| Compound | Case | Functional | Remark | Result |
|---|---|---|---|---|
| N_O defect near the interface between amorphous SiO2 and the amorphous InGaZnO4 beneath it | layer: amorphous InGaZnO4, distance from interface 1: 6.5 Å, bonded atoms: 1 Ga + 1 In + 1 Zn | HISS | one site in one model; shallow levels aren't counted; includes a wider rearrangement of the stack; a lower state of another sort isn't counted; a more oxidized form may be more stable | most stable defect charge state with the Fermi energy at the amorphous InGaZnO4 valence-band edge 5 e; q(E_F = E_CBM), a-InGaZnO4 -1 e |
| nitrogen substituting for oxygen together with added fluorine near the amorphous Al2O3/amorphous InGaZnO4 interface | 6.5 Å deep in a-InGaZnO4, measured from interface 1 | HSE06 | one site in one model; shallow levels aren't counted; includes a wider rearrangement of the stack; its depth differs with its charge | most stable defect charge state with the Fermi energy at the amorphous InGaZnO4 valence-band edge 6 e |